{"compound": "U2Rh12Si7", "space_group": "P-3", "method": "r2SCAN, with independent particles", "k_film(365 nm)": 2.44, "thin-film refractive index (n) at λ = 365 nm": 2.33}
{"compound": "CdZn2O3", "space_group": "Cc", "method": "B3LYP", "remark": "without LO-TO splitting", "highest phonon wavenumber at q = 0 (without LO–TO splitting) [cm^-1]": 522}
{"compound": "SrYScTe4", "space_group": "Pnma", "method": "an optimally tuned hybrid (PBE-based)", "tuned fraction of short-range exact exchange [%]": 36.4, "Wannier function spread (tuning orbital) [Å²]": 3.45}
{"compound": "Mg30FeSnO32", "space_group": "P4/mmm", "method": "r2SCAN+U", "K0 [GPa]": 162}